Simulation summary

fluorinated (111)-oriented slab of bixbyite In2O3 with 3.4 × 10¹⁴ fluorine atoms per cm², ligand transfer F* + Zn(CH3)2 → CH3* + ZnF(CH3), which hands CH3 to a top In atom (originally bonded to 3 O and 3 F), periodic surface cell, 1.78 nm² in area by r2SCAN+rVV10 -> length of the newly formed C-In bond in the product 2.20 Å
clean (10-10) surface of InN, reaction CBr4(g) → CBr3* + Br* (dissociative adsorption; CBr3 goes to the In atom and Br to the N atom) at two bonded surface atoms (bare In and bare N), slab model with a 1.61 nm² lateral cell by r2SCAN+rVV10 -> C-In bond length of the newly formed bond in the product 2.24 Å, Br-N bond length of the newly formed bond in the product 1.95 Å